Calculated properties

We ran r²SCAN ΔSCF on the Mg-Se pair (Mg_Ga–Se_As) in ZB GaAs (charge 0, atom: Se with 3 Ga at 2.52 to 2.53 Å and 1 Mg at 2.59 Å, part of the defect) (remark: such values missed their lab check, which had only other elements; one k-point can split like atoms by about 0.3 eV) and found that its Se 3d core-level binding energy shift relative to substitutional Se on the As site in charge state +1 is -0.39 eV, its Se 3d BE shift due to initial-state effects, relative to the Se-on-As defect at q = +1 is -0.53 eV and its final-state contribution to the Se 3d core-level shift relative to Se on the As site in charge state +1 is 0.14 eV.